transition-state theory on optB88-vdW//r2SCAN+rVV10 (no better than guessing on published processes) run on bare Cu(111) versus amorphous SiO2 with 4.1 OH per nm², initial uptake of tetrakis(dimethylamido)molybdenum with no inhibitor, precursor at 10 Pa (remark: r2SCAN+rVV10 missed its lab check on sticking probabilities; first steps on ideal surfaces, not a film's selectivity; one patch of a glass that a learned potential made; the slab has a lower form; this approach missed its lab check on selectivity; uptake on Cu(111) may be too high; uptake on SiO2 may be too high) finished: log10 of the uptake rate on Cu(111) over that on SiO2 (150 °C) = -0.1, log10 of the uptake rate on Cu(111) over that on SiO2 (250 °C) = -1.2, log10 of the uptake rate on Cu(111) over that on SiO2 (350 °C) = -2.3